Relaxed structures from a DFT study of W on Si's site at the threading edge (a-type) dislocation in SiC (P63mc)

They can include metastable forms and reference structures, such as a clean host or a free molecule. Learned potentials proposed many of the starting structures, and made any amorphous part.

The defect in the perfect supercell (C240Si239W, charge -1, net moment 3 μB), relaxed in r2SCAN:
480
Lattice="15.3883 -15.992 0 15.3883 15.992 0 0 0 10.0766" pbc="T T T"
Si 16.951 -13.299 0.003
Si 12.3 -10.644 0
Si 18.475 -10.644 0
Si 3.113 0.006 0.003
Si 6.174 -0.001 0
Si 9.24 0 -0.001
Si 27.689 -0.008 0.006
Si 18.475 10.642 0
Si 13.838 13.321 0.006
C 13.85 -13.32 1.891
C 16.935 -13.314 1.893
C 12.308 -10.652 1.888
C 15.389 -10.654 1.887
C 18.47 -10.651 1.889
C 7.695 -7.997 1.887
C 10.771 -7.992 1.888
C 13.849 -7.991 1.887
C 16.927 -7.991 1.887
C 20.006 -7.991 1.888
C 6.159 -5.333 1.887
C 9.234 -5.33 1.888
C 12.311 -5.328 1.887
C 15.388 -5.328 1.887
C 18.465 -5.328 1.887
C 21.542 -5.329 1.887
C 24.618 -5.333 1.886
C 4.623 -2.669 1.887
C 7.698 -2.666 1.888
C 10.774 -2.665 1.888
C 13.85 -2.664 1.887
C 16.926 -2.664 1.887
C 20.003 -2.665 1.887
C 23.079 -2.666 1.886
C 26.158 -2.667 1.884
C 3.093 0 1.893
C 6.166 -0.001 1.889
C 9.238 -0.001 1.888
C 12.313 0 1.888
C 15.388 0 1.887
C 18.464 0 1.887
C 21.539 -0.001 1.887
C 24.612 -0.002 1.887
C 27.687 0.004 1.894
C 4.62 2.667 1.888
C 7.696 2.665 1.888
C 10.773 2.665 1.888
C 13.85 2.665 1.887
C 16.927 2.665 1.887
C 20.004 2.664 1.887
C 23.081 2.664 1.887
C 26.159 2.668 1.886
C 6.156 5.332 1.888
C 9.232 5.329 1.888
C 12.31 5.329 1.887
C 15.388 5.329 1.887
C 18.467 5.329 1.887
C 21.544 5.329 1.887
C 24.62 5.332 1.887
C 7.693 7.996 1.887
C 10.769 7.991 1.887
C 13.849 7.993 1.887
C 16.929 7.992 1.887
C 20.008 7.992 1.887
C 12.305 10.653 1.887
C 15.39 10.657 1.886
C 18.472 10.654 1.888
C 13.848 13.313 1.894
C 16.933 13.323 1.891
C 0.019 0.011 1.997
Si 15.398 -14.208 2.539
Si 13.848 -11.545 2.517
Si 16.93 -11.543 2.517
Si 9.234 -8.885 2.518
Si 12.31 -8.881 2.519
Si 15.388 -8.882 2.518
Si 18.467 -8.88 2.519
Si 21.543 -8.884 2.518
Si 7.696 -6.22 2.518
Si 10.772 -6.217 2.518
Si 13.85 -6.217 2.518
Si 16.927 -6.217 2.518
Si 20.005 -6.217 2.518
Si 23.082 -6.218 2.518
Si 6.157 -3.556 2.518
Si 9.234 -3.554 2.518
Si 12.311 -3.553 2.518
Si 15.388 -3.553 2.518
Si 18.466 -3.553 2.518
Si 21.544 -3.553 2.518
Si 24.621 -3.554 2.515
Si 1.55 -0.884 2.539
Si 4.623 -0.889 2.518
Si 7.698 -0.889 2.52
Si 10.774 -0.888 2.519
Si 13.85 -0.888 2.518
Si 16.927 -0.888 2.518
Si 20.003 -0.888 2.518
Si 23.08 -0.889 2.517
Si 26.157 -0.886 2.517
Si 29.243 -0.886 2.494
Si 3.077 1.776 2.52
Si 6.155 1.776 2.518
Si 9.233 1.776 2.519
Si 12.311 1.777 2.518
Si 15.388 1.777 2.518
Si 18.466 1.777 2.518
Si 21.544 1.776 2.518
Si 24.624 1.774 2.517
Si 27.698 1.775 2.518
Si 4.616 4.443 2.518
Si 7.693 4.441 2.518
Si 10.771 4.442 2.518
Si 13.849 4.442 2.518
Si 16.927 4.442 2.518
Si 20.006 4.441 2.518
Si 23.084 4.44 2.518
Si 26.161 4.442 2.516
Si 9.232 7.106 2.518
Si 12.31 7.107 2.518
Si 15.388 7.108 2.518
Si 18.467 7.106 2.518
Si 21.546 7.105 2.518
Si 10.77 9.771 2.517
Si 13.849 9.775 2.516
Si 16.928 9.772 2.516
Si 20.008 9.77 2.519
Si 12.311 12.433 2.517
Si 15.386 12.437 2.518
Si 18.47 12.434 2.517
C 15.388 -14.203 4.438
C 13.848 -11.539 4.409
C 16.928 -11.54 4.412
C 9.234 -8.884 4.413
C 12.31 -8.879 4.413
C 15.388 -8.878 4.413
C 18.466 -8.879 4.413
C 21.542 -8.884 4.413
C 7.697 -6.221 4.413
C 10.773 -6.217 4.413
C 13.85 -6.216 4.413
C 16.927 -6.216 4.413
C 20.004 -6.217 4.412
C 23.079 -6.221 4.412
C 6.161 -3.557 4.413
C 9.236 -3.554 4.413
C 12.312 -3.552 4.413
C 15.388 -3.552 4.413
C 18.464 -3.552 4.412
C 21.541 -3.554 4.412
C 24.616 -3.557 4.41
C 1.549 -0.896 4.438
C 4.625 -0.893 4.412
C 7.699 -0.89 4.414
C 10.774 -0.888 4.413
C 13.85 -0.888 4.413
C 16.926 -0.888 4.413
C 20.002 -0.888 4.412
C 23.077 -0.89 4.412
C 26.15 -0.894 4.409
C 29.228 -0.895 4.421
C 3.078 1.776 4.416
C 6.156 1.776 4.414
C 9.234 1.776 4.413
C 12.311 1.777 4.413
C 15.388 1.777 4.413
C 18.465 1.777 4.413
C 21.543 1.776 4.413
C 24.621 1.776 4.413
C 27.699 1.778 4.413
C 4.616 4.443 4.414
C 7.693 4.441 4.413
C 10.771 4.441 4.413
C 13.849 4.442 4.413
C 16.927 4.442 4.413
C 20.005 4.441 4.413
C 23.083 4.441 4.413
C 26.16 4.443 4.412
C 9.23 7.105 4.413
C 12.309 7.106 4.413
C 15.388 7.106 4.413
C 18.467 7.106 4.413
C 21.546 7.105 4.413
C 10.767 9.768 4.412
C 13.848 9.771 4.413
C 16.928 9.771 4.412
C 20.01 9.768 4.413
C 12.302 12.431 4.409
C 15.39 12.436 4.413
C 18.475 12.431 4.409
Si 13.847 -13.316 5.036
Si 16.927 -13.319 5.04
Si 12.31 -10.658 5.035
Si 15.388 -10.657 5.037
Si 18.465 -10.658 5.037
Si 7.696 -7.997 5.037
Si 10.772 -7.994 5.037
Si 13.85 -7.993 5.037
Si 16.927 -7.993 5.037
Si 20.004 -7.994 5.037
Si 6.158 -5.333 5.037
Si 9.234 -5.33 5.037
Si 12.311 -5.329 5.037
Si 15.388 -5.329 5.037
Si 18.465 -5.329 5.036
Si 21.543 -5.33 5.036
Si 24.619 -5.332 5.035
Si 4.62 -2.668 5.037
Si 7.696 -2.666 5.037
Si 10.773 -2.665 5.037
Si 13.85 -2.664 5.037
Si 16.927 -2.664 5.036
Si 20.004 -2.665 5.036
Si 23.081 -2.666 5.035
Si 26.156 -2.668 5.034
Si 3.085 -0.005 5.04
Si 6.158 -0.002 5.037
Si 9.235 -0.001 5.037
Si 12.312 0 5.037
Si 15.388 0.001 5.037
Si 18.465 0 5.036
Si 21.543 -0.001 5.036
Si 24.619 -0.003 5.036
Si 27.693 -0.007 5.03
Si 4.614 2.664 5.039
Si 7.693 2.664 5.037
Si 10.771 2.665 5.037
Si 13.849 2.666 5.037
Si 16.927 2.666 5.036
Si 20.006 2.665 5.036
Si 23.084 2.663 5.036
Si 26.163 2.663 5.038
Si 6.153 5.33 5.037
Si 9.231 5.33 5.037
Si 12.31 5.331 5.037
Si 15.388 5.331 5.036
Si 18.467 5.33 5.036
Si 21.546 5.329 5.036
Si 24.623 5.329 5.037
Si 7.692 7.995 5.036
Si 10.769 7.995 5.036
Si 13.849 7.997 5.036
Si 16.928 7.996 5.037
Si 20.007 7.993 5.036
Si 12.307 10.66 5.036
Si 15.388 10.663 5.038
Si 18.469 10.658 5.035
Si 13.841 13.324 5.03
Si 16.935 13.318 5.036
Si 15.383 15.988 5.049
C 13.843 -13.307 6.914
C 16.932 -13.311 6.92
C 12.307 -10.653 6.924
C 15.388 -10.655 6.925
C 18.469 -10.654 6.925
C 7.695 -7.997 6.925
C 10.771 -7.992 6.925
C 13.849 -7.991 6.925
C 16.927 -7.991 6.925
C 20.005 -7.992 6.925
C 6.159 -5.333 6.925
C 9.234 -5.33 6.925
C 12.311 -5.328 6.926
C 15.388 -5.328 6.925
C 18.465 -5.328 6.925
C 21.542 -5.33 6.925
C 24.618 -5.333 6.924
C 4.621 -2.669 6.925
C 7.698 -2.666 6.925
C 10.774 -2.665 6.926
C 13.85 -2.664 6.925
C 16.926 -2.664 6.925
C 20.003 -2.665 6.925
C 23.079 -2.666 6.924
C 26.154 -2.67 6.921
C 3.094 -0.005 6.92
C 6.163 -0.001 6.925
C 9.237 -0.001 6.926
C 12.312 0 6.925
C 15.388 0 6.925
C 18.464 0 6.925
C 21.539 -0.001 6.925
C 24.613 -0.002 6.924
C 27.68 -0.005 6.911
C 4.619 2.667 6.928
C 7.696 2.665 6.926
C 10.773 2.665 6.926
C 13.85 2.665 6.925
C 16.927 2.665 6.925
C 20.004 2.664 6.925
C 23.081 2.664 6.925
C 26.158 2.666 6.928
C 6.156 5.332 6.926
C 9.232 5.329 6.925
C 12.31 5.329 6.925
C 15.388 5.329 6.925
C 18.466 5.329 6.925
C 21.544 5.329 6.925
C 24.621 5.331 6.926
C 7.693 7.995 6.925
C 10.769 7.992 6.925
C 13.848 7.993 6.925
C 16.928 7.993 6.925
C 20.008 7.991 6.925
C 12.306 10.654 6.924
C 15.388 10.657 6.928
C 18.472 10.653 6.924
C 13.837 13.312 6.911
C 16.942 13.31 6.914
C -0.001 -0.001 6.971
Si 29.197 0.911 7.539
Si 15.388 14.167 7.539
Si 12.306 -12.43 7.559
Si 15.388 -12.436 7.556
Si 18.469 -12.431 7.562
Si 10.77 -9.769 7.557
Si 13.848 -9.77 7.557
Si 16.927 -9.77 7.557
Si 20.006 -9.769 7.557
Si 9.233 -7.106 7.557
Si 12.31 -7.106 7.557
Si 15.388 -7.106 7.557
Si 18.466 -7.105 7.556
Si 21.544 -7.106 7.556
Si 4.618 -4.445 7.557
Si 7.695 -4.442 7.557
Si 10.772 -4.441 7.557
Si 13.85 -4.441 7.557
Si 16.927 -4.441 7.556
Si 20.005 -4.441 7.556
Si 23.082 -4.442 7.556
Si 26.159 -4.444 7.556
Si 3.079 -1.779 7.556
Si 6.157 -1.778 7.557
Si 9.234 -1.777 7.557
Si 12.311 -1.776 7.557
Si 15.388 -1.776 7.556
Si 18.465 -1.777 7.556
Si 21.543 -1.777 7.556
Si 24.62 -1.778 7.556
Si 27.696 -1.779 7.553
Si 1.572 0.907 7.556
Si 4.624 0.887 7.562
Si 7.698 0.887 7.558
Si 10.774 0.888 7.557
Si 13.85 0.889 7.557
Si 16.927 0.888 7.556
Si 20.003 0.888 7.556
Si 23.079 0.886 7.557
Si 26.152 0.885 7.565
Si 6.156 3.554 7.558
Si 9.233 3.553 7.557
Si 12.311 3.553 7.557
Si 15.388 3.554 7.556
Si 18.466 3.553 7.556
Si 21.544 3.552 7.557
Si 24.621 3.553 7.558
Si 7.694 6.219 7.557
Si 10.77 6.217 7.557
Si 13.849 6.218 7.557
Si 16.928 6.218 7.557
Si 20.007 6.216 7.556
Si 23.083 6.218 7.557
Si 9.232 8.883 7.556
Si 12.308 8.881 7.557
Si 15.388 8.883 7.558
Si 18.469 8.879 7.557
Si 21.545 8.883 7.557
Si 13.843 11.543 7.565
Si 16.932 11.54 7.559
C 27.685 -1.785 9.441
C 1.693 0.977 9.409
C 29.072 0.99 9.388
C 15.394 14.021 9.388
C 12.288 -12.403 9.452
C 15.39 -12.429 9.452
C 18.487 -12.403 9.454
C 10.763 -9.759 9.451
C 13.847 -9.764 9.452
C 16.929 -9.764 9.451
C 20.013 -9.759 9.451
C 9.231 -7.103 9.451
C 12.309 -7.103 9.451
C 15.388 -7.103 9.451
C 18.467 -7.103 9.451
C 21.546 -7.103 9.451
C 4.621 -4.449 9.452
C 7.696 -4.443 9.451
C 10.772 -4.441 9.451
C 13.85 -4.44 9.451
C 16.927 -4.44 9.451
C 20.004 -4.441 9.451
C 23.08 -4.442 9.451
C 26.155 -4.449 9.45
C 3.086 -1.78 9.452
C 6.163 -1.779 9.451
C 9.237 -1.777 9.452
C 12.312 -1.776 9.451
C 15.388 -1.776 9.451
C 18.464 -1.776 9.451
C 21.539 -1.777 9.45
C 24.613 -1.779 9.45
C 4.657 0.889 9.454
C 7.71 0.888 9.452
C 10.778 0.888 9.451
C 13.851 0.888 9.451
C 16.925 0.888 9.451
C 19.998 0.888 9.451
C 23.066 0.888 9.451
C 26.124 0.885 9.456
C 6.163 3.557 9.452
C 9.236 3.552 9.451
C 12.312 3.552 9.451
C 15.388 3.552 9.451
C 18.465 3.552 9.451
C 21.541 3.552 9.451
C 24.614 3.557 9.451
C 7.696 6.22 9.451
C 10.77 6.213 9.451
C 13.849 6.214 9.451
C 16.928 6.214 9.451
C 20.006 6.213 9.451
C 23.08 6.22 9.451
C 9.231 8.881 9.451
C 12.303 8.869 9.451
C 15.388 8.875 9.451
C 18.473 8.868 9.451
C 21.545 8.881 9.451
C 13.829 11.519 9.457
C 16.946 11.511 9.453
W 30.743 -0.019 10.005
Si 13.825 -13.289 10.075
Si 15.389 -10.657 10.075
Si 7.694 -7.996 10.075
Si 10.768 -7.989 10.075
Si 13.849 -7.992 10.075
Si 16.927 -7.992 10.075
Si 20.009 -7.989 10.075
Si 6.157 -5.333 10.075
Si 9.232 -5.329 10.075
Si 12.31 -5.329 10.075
Si 15.388 -5.329 10.075
Si 18.466 -5.329 10.075
Si 21.544 -5.328 10.074
Si 24.621 -5.333 10.074
Si 4.62 -2.667 10.075
Si 7.696 -2.666 10.075
Si 10.773 -2.665 10.075
Si 13.85 -2.664 10.075
Si 16.927 -2.664 10.075
Si 20.004 -2.665 10.075
Si 23.081 -2.665 10.074
Si 26.157 -2.668 10.069
Si 12.313 0 10.075
Si 15.388 0 10.075
Si 18.463 0 10.075
Si 21.537 0 10.075
Si 24.605 0 10.075
Si 4.622 2.668 10.075
Si 7.697 2.665 10.075
Si 10.773 2.665 10.075
Si 13.85 2.665 10.075
Si 16.927 2.665 10.075
Si 20.003 2.664 10.075
Si 23.08 2.663 10.074
Si 26.154 2.662 10.074
Si 6.158 5.333 10.075
Si 9.233 5.328 10.075
Si 12.31 5.329 10.075
Si 15.388 5.329 10.075
Si 18.466 5.328 10.075
Si 21.544 5.328 10.075
Si 24.62 5.331 10.075
Si 7.694 7.996 10.075
Si 10.769 7.99 10.075
Si 13.848 7.992 10.074
Si 16.928 7.992 10.075
Si 20.008 7.988 10.075
Si 12.303 10.646 10.075
Si 15.383 10.656 10.074
Si 16.947 13.286 10.074

The defect in the perfect supercell (C240Si239W, charge -1, net moment 3 μB), relaxed in r2SCAN:
480
Lattice="15.3883 -15.992 0 15.3883 15.992 0 0 0 10.0766" pbc="T T T"
Si 16.927 -13.327 0.023
Si 4.617 -2.668 -0.001
Si 0.001 -0.001 0.023
Si 3.078 -0.001 0.024
Si 6.157 0 -0.001
Si 27.698 0 -0.001
Si 13.849 13.324 -0.001
C 13.846 -13.325 1.884
C 16.927 -13.309 1.91
C 12.31 -10.66 1.888
C 15.385 -10.654 1.885
C 18.47 -10.654 1.885
C 7.696 -7.998 1.887
C 10.772 -7.996 1.887
C 13.848 -7.992 1.886
C 16.927 -7.992 1.886
C 20.006 -7.992 1.887
C 6.158 -5.335 1.887
C 9.235 -5.332 1.887
C 12.311 -5.329 1.886
C 15.389 -5.328 1.886
C 18.466 -5.328 1.886
C 21.544 -5.329 1.886
C 24.62 -5.332 1.887
C 4.622 -2.673 1.885
C 7.698 -2.667 1.886
C 10.774 -2.665 1.886
C 13.851 -2.664 1.886
C 16.927 -2.664 1.886
C 20.004 -2.664 1.886
C 23.081 -2.665 1.886
C 26.157 -2.667 1.886
C 3.094 -0.01 1.91
C 6.164 -0.001 1.885
C 9.238 0 1.887
C 12.313 0 1.887
C 15.389 0.001 1.887
C 18.465 0.001 1.887
C 21.542 0.001 1.887
C 24.617 0 1.887
C 27.691 -0.001 1.885
C 30.761 -0.01 1.91
C 4.62 2.667 1.885
C 7.696 2.665 1.888
C 10.773 2.665 1.887
C 13.85 2.665 1.887
C 16.927 2.666 1.887
C 20.004 2.665 1.887
C 23.081 2.665 1.887
C 26.159 2.665 1.888
C 6.156 5.332 1.888
C 9.233 5.33 1.887
C 12.311 5.33 1.887
C 15.389 5.33 1.887
C 18.466 5.33 1.887
C 21.544 5.33 1.887
C 24.622 5.33 1.887
C 7.694 7.996 1.887
C 10.771 7.994 1.887
C 13.849 7.994 1.887
C 16.927 7.994 1.888
C 20.006 7.994 1.887
C 12.308 10.657 1.887
C 15.388 10.659 1.888
C 18.467 10.659 1.888
C 13.845 13.319 1.885
C 16.928 13.322 1.885
Si 15.387 -14.215 2.524
Si 13.852 -11.551 2.519
Si 16.927 -11.538 2.525
Si 9.235 -8.886 2.518
Si 12.312 -8.885 2.518
Si 15.388 -8.882 2.518
Si 18.467 -8.882 2.518
Si 21.543 -8.885 2.518
Si 7.696 -6.221 2.518
Si 10.773 -6.22 2.518
Si 13.849 -6.218 2.518
Si 16.927 -6.218 2.517
Si 20.005 -6.218 2.518
Si 23.082 -6.219 2.518
Si 6.157 -3.556 2.518
Si 9.234 -3.554 2.518
Si 12.311 -3.553 2.518
Si 15.389 -3.553 2.517
Si 18.466 -3.553 2.517
Si 21.544 -3.553 2.518
Si 24.621 -3.554 2.518
Si 1.539 -0.892 2.524
Si 4.627 -0.895 2.526
Si 7.697 -0.889 2.518
Si 10.773 -0.888 2.518
Si 13.85 -0.888 2.518
Si 16.927 -0.888 2.518
Si 20.004 -0.888 2.518
Si 23.081 -0.888 2.518
Si 26.158 -0.889 2.518
Si 29.228 -0.895 2.526
Si 3.08 1.777 2.524
Si 6.153 1.775 2.519
Si 9.232 1.776 2.518
Si 12.311 1.777 2.518
Si 15.389 1.777 2.518
Si 18.466 1.777 2.518
Si 21.544 1.777 2.518
Si 24.622 1.776 2.518
Si 27.702 1.775 2.519
Si 4.614 4.441 2.519
Si 7.692 4.441 2.519
Si 10.771 4.442 2.518
Si 13.849 4.442 2.518
Si 16.927 4.443 2.518
Si 20.005 4.442 2.518
Si 23.084 4.442 2.518
Si 26.162 4.441 2.519
Si 9.232 7.106 2.518
Si 12.31 7.107 2.518
Si 15.388 7.108 2.518
Si 18.466 7.108 2.518
Si 21.545 7.107 2.518
Si 10.771 9.771 2.518
Si 13.849 9.773 2.518
Si 16.927 9.774 2.519
Si 20.006 9.773 2.518
Si 12.309 12.436 2.518
Si 15.389 12.44 2.52
Si 18.466 12.44 2.52
C 15.377 -14.209 4.408
C 13.85 -11.548 4.415
C 16.927 -11.531 4.401
C 9.235 -8.886 4.413
C 12.311 -8.883 4.413
C 15.387 -8.876 4.411
C 18.468 -8.876 4.411
C 21.543 -8.883 4.413
C 7.698 -6.223 4.412
C 10.774 -6.219 4.412
C 13.85 -6.215 4.412
C 16.927 -6.214 4.412
C 20.005 -6.215 4.412
C 23.081 -6.219 4.412
C 6.163 -3.561 4.412
C 9.238 -3.556 4.412
C 12.313 -3.552 4.412
C 15.389 -3.551 4.412
C 18.466 -3.551 4.412
C 21.542 -3.552 4.412
C 24.617 -3.556 4.412
C 1.539 -0.902 4.409
C 4.633 -0.899 4.402
C 7.703 -0.892 4.412
C 10.777 -0.889 4.412
C 13.852 -0.887 4.412
C 16.927 -0.887 4.412
C 20.003 -0.887 4.412
C 23.078 -0.889 4.412
C 26.151 -0.892 4.412
C 29.222 -0.899 4.402
C 3.089 1.783 4.408
C 6.158 1.775 4.415
C 9.236 1.776 4.413
C 12.312 1.777 4.413
C 15.389 1.778 4.412
C 18.466 1.778 4.412
C 21.543 1.777 4.413
C 24.619 1.776 4.413
C 27.697 1.775 4.415
C 4.616 4.444 4.415
C 7.694 4.441 4.413
C 10.772 4.442 4.413
C 13.85 4.442 4.413
C 16.927 4.442 4.413
C 20.005 4.442 4.413
C 23.083 4.442 4.413
C 26.161 4.441 4.413
C 9.231 7.106 4.413
C 12.31 7.106 4.413
C 15.388 7.107 4.413
C 18.467 7.107 4.413
C 21.545 7.106 4.413
C 10.768 9.769 4.412
C 13.848 9.77 4.413
C 16.927 9.772 4.414
C 20.007 9.77 4.413
C 12.304 12.431 4.412
C 15.386 12.436 4.415
C 18.468 12.436 4.415
Si 13.854 -13.329 5.039
Si 16.927 -13.339 5.039
Si 12.315 -10.662 5.037
Si 15.393 -10.658 5.035
Si 18.462 -10.658 5.035
Si 7.697 -7.998 5.037
Si 10.774 -7.997 5.036
Si 13.85 -7.993 5.036
Si 16.927 -7.993 5.035
Si 20.005 -7.993 5.036
Si 6.159 -5.333 5.037
Si 9.235 -5.332 5.036
Si 12.312 -5.329 5.036
Si 15.389 -5.328 5.036
Si 18.466 -5.329 5.036
Si 21.543 -5.329 5.036
Si 24.619 -5.332 5.036
Si 4.622 -2.665 5.035
Si 7.697 -2.667 5.036
Si 10.774 -2.665 5.036
Si 13.851 -2.664 5.036
Si 16.927 -2.664 5.036
Si 20.004 -2.664 5.036
Si 23.081 -2.665 5.036
Si 26.157 -2.667 5.036
Si 0.01 0.005 5.04
Si 3.068 0.005 5.041
Si 6.157 -0.006 5.035
Si 9.236 -0.001 5.036
Si 12.313 0 5.036
Si 15.389 0.001 5.036
Si 18.466 0.001 5.036
Si 21.542 0 5.036
Si 24.619 -0.001 5.036
Si 27.698 -0.006 5.035
Si 4.612 2.662 5.039
Si 7.692 2.662 5.037
Si 10.771 2.665 5.037
Si 13.85 2.666 5.037
Si 16.927 2.666 5.036
Si 20.005 2.666 5.037
Si 23.083 2.665 5.037
Si 26.163 2.662 5.037
Si 6.152 5.33 5.037
Si 9.23 5.329 5.037
Si 12.309 5.33 5.037
Si 15.388 5.331 5.037
Si 18.466 5.331 5.037
Si 21.545 5.33 5.037
Si 24.624 5.329 5.037
Si 7.692 7.995 5.037
Si 10.769 7.994 5.037
Si 13.849 7.996 5.037
Si 16.927 7.997 5.037
Si 20.006 7.996 5.037
Si 12.307 10.659 5.037
Si 15.387 10.663 5.038
Si 18.468 10.663 5.037
Si 13.844 13.327 5.035
Si 16.928 13.33 5.04
C 13.848 -13.326 6.931
C 16.927 -13.162 6.883
C 12.308 -10.658 6.926
C 15.374 -10.626 6.924
C 18.481 -10.626 6.924
C 7.697 -8.001 6.925
C 10.772 -7.995 6.925
C 13.844 -7.982 6.925
C 16.927 -7.986 6.924
C 20.011 -7.983 6.925
C 6.164 -5.344 6.925
C 9.236 -5.333 6.925
C 12.31 -5.326 6.925
C 15.388 -5.326 6.924
C 18.467 -5.326 6.924
C 21.545 -5.326 6.925
C 24.619 -5.333 6.925
C 4.639 -2.697 6.924
C 7.703 -2.67 6.925
C 10.776 -2.665 6.925
C 13.851 -2.663 6.925
C 16.927 -2.663 6.925
C 20.004 -2.663 6.925
C 23.079 -2.665 6.925
C 26.152 -2.67 6.925
C 3.22 -0.082 6.885
C 30.635 -0.082 6.884
C 6.194 -0.005 6.924
C 9.248 -0.001 6.925
C 12.317 0.001 6.925
C 15.39 0.001 6.925
C 18.465 0.001 6.925
C 21.538 0.001 6.925
C 24.607 -0.001 6.925
C 27.661 -0.005 6.924
C 4.618 2.666 6.931
C 7.699 2.666 6.926
C 10.775 2.665 6.926
C 13.851 2.665 6.925
C 16.927 2.665 6.925
C 20.004 2.665 6.925
C 23.08 2.665 6.926
C 26.156 2.666 6.926
C 6.159 5.334 6.926
C 9.234 5.33 6.925
C 12.311 5.329 6.926
C 15.389 5.329 6.925
C 18.466 5.329 6.925
C 21.543 5.329 6.926
C 24.621 5.33 6.925
C 7.695 7.997 6.925
C 10.77 7.991 6.925
C 13.849 7.993 6.926
C 16.927 7.993 6.926
C 20.006 7.993 6.926
C 12.303 10.648 6.925
C 15.387 10.655 6.926
C 18.468 10.655 6.926
C 13.827 13.295 6.924
C 16.927 13.324 6.931
W 1.538 0.89 7.507
Si 12.311 -12.438 7.557
Si 15.38 -12.397 7.561
Si 18.475 -12.397 7.561
Si 10.772 -9.774 7.556
Si 13.843 -9.758 7.555
Si 16.927 -9.765 7.556
Si 20.012 -9.758 7.555
Si 9.234 -7.109 7.556
Si 12.309 -7.102 7.556
Si 15.387 -7.103 7.555
Si 18.467 -7.103 7.555
Si 21.546 -7.102 7.556
Si 4.626 -4.457 7.555
Si 7.697 -4.445 7.555
Si 10.772 -4.441 7.556
Si 13.849 -4.44 7.556
Si 16.927 -4.44 7.555
Si 20.005 -4.44 7.556
Si 23.083 -4.441 7.556
Si 26.158 -4.445 7.556
Si 3.109 -1.805 7.562
Si 6.162 -1.781 7.556
Si 9.237 -1.777 7.555
Si 12.312 -1.776 7.556
Si 15.389 -1.776 7.556
Si 18.466 -1.776 7.556
Si 21.543 -1.776 7.556
Si 24.618 -1.777 7.556
Si 27.693 -1.781 7.556
Si 4.657 0.875 7.562
Si 7.711 0.887 7.555
Si 10.778 0.888 7.556
Si 13.852 0.889 7.556
Si 16.927 0.889 7.556
Si 20.003 0.889 7.556
Si 23.077 0.888 7.556
Si 26.144 0.887 7.555
Si 29.198 0.875 7.561
Si 6.155 3.554 7.557
Si 9.233 3.553 7.556
Si 12.311 3.554 7.556
Si 15.389 3.554 7.556
Si 18.466 3.554 7.556
Si 21.544 3.554 7.556
Si 24.622 3.553 7.556
Si 7.694 6.218 7.556
Si 10.771 6.217 7.556
Si 13.849 6.218 7.556
Si 16.927 6.219 7.556
Si 20.005 6.218 7.556
Si 23.084 6.217 7.556
Si 9.232 8.883 7.556
Si 12.307 8.879 7.556
Si 15.389 8.883 7.557
Si 18.466 8.883 7.557
Si 21.548 8.879 7.556
Si 13.84 11.535 7.555
Si 16.927 11.549 7.557
Si 15.357 14.187 7.562
C 13.846 -9.767 9.45
C 20.009 -9.767 9.45
C 12.308 -12.437 9.451
C 15.386 -12.432 9.455
C 18.468 -12.432 9.455
C 10.77 -9.772 9.451
C 16.927 -9.769 9.451
C 9.233 -7.108 9.451
C 12.309 -7.104 9.451
C 15.388 -7.104 9.45
C 18.467 -7.104 9.45
C 21.546 -7.104 9.451
C 4.62 -4.449 9.45
C 7.696 -4.444 9.451
C 10.772 -4.441 9.45
C 13.85 -4.44 9.45
C 16.927 -4.44 9.45
C 20.005 -4.44 9.45
C 23.083 -4.441 9.45
C 26.159 -4.444 9.451
C 3.082 -1.782 9.456
C 6.159 -1.779 9.451
C 9.236 -1.777 9.451
C 12.312 -1.776 9.451
C 15.389 -1.776 9.45
C 18.466 -1.776 9.45
C 21.543 -1.776 9.451
C 24.619 -1.777 9.451
C 27.696 -1.779 9.451
C 4.623 0.887 9.456
C 7.701 0.889 9.45
C 10.776 0.889 9.451
C 13.851 0.889 9.451
C 16.927 0.889 9.451
C 20.003 0.889 9.451
C 23.079 0.889 9.451
C 26.154 0.889 9.45
C 29.232 0.887 9.456
C 6.159 3.555 9.451
C 9.235 3.554 9.451
C 12.312 3.553 9.451
C 15.389 3.553 9.451
C 18.466 3.553 9.451
C 21.543 3.553 9.451
C 24.619 3.554 9.451
C 7.696 6.22 9.451
C 10.772 6.217 9.451
C 13.85 6.217 9.451
C 16.927 6.217 9.451
C 20.005 6.217 9.451
C 23.082 6.217 9.451
C 9.233 8.884 9.451
C 12.31 8.88 9.451
C 15.388 8.881 9.451
C 18.467 8.881 9.451
C 21.545 8.88 9.451
C 13.847 11.543 9.45
C 16.927 11.545 9.452
C 15.384 14.21 9.456
C 1.54 0.887 9.599
Si 13.852 -13.328 10.075
Si 12.311 -10.662 10.075
Si 15.387 -10.66 10.075
Si 18.468 -10.66 10.075
Si 7.695 -7.998 10.075
Si 10.772 -7.996 10.075
Si 13.848 -7.994 10.075
Si 16.927 -7.995 10.074
Si 20.006 -7.994 10.075
Si 6.156 -5.333 10.075
Si 9.233 -5.331 10.074
Si 12.31 -5.329 10.074
Si 15.388 -5.33 10.074
Si 18.466 -5.33 10.074
Si 21.545 -5.329 10.074
Si 24.622 -5.331 10.074
Si 7.694 -2.666 10.074
Si 10.772 -2.665 10.074
Si 13.85 -2.665 10.074
Si 16.927 -2.665 10.074
Si 20.005 -2.665 10.074
Si 23.083 -2.665 10.074
Si 26.16 -2.666 10.074
Si 9.235 0.001 10.075
Si 12.312 0.001 10.075
Si 15.389 0.001 10.074
Si 18.466 0.001 10.074
Si 21.543 0 10.075
Si 24.62 0 10.075
Si 4.615 2.664 10.075
Si 7.694 2.665 10.075
Si 10.772 2.665 10.075
Si 13.85 2.666 10.075
Si 16.927 2.666 10.075
Si 20.005 2.666 10.075
Si 23.083 2.665 10.075
Si 26.161 2.665 10.075
Si 6.155 5.33 10.075
Si 9.233 5.33 10.075
Si 12.311 5.33 10.075
Si 15.389 5.331 10.075
Si 18.466 5.331 10.075
Si 21.544 5.33 10.075
Si 24.622 5.33 10.075
Si 7.695 7.996 10.075
Si 10.772 7.994 10.075
Si 13.85 7.995 10.075
Si 16.927 7.996 10.075
Si 20.005 7.995 10.075
Si 12.31 10.659 10.075
Si 15.389 10.661 10.075
Si 18.466 10.661 10.075
Si 16.927 13.328 10.075
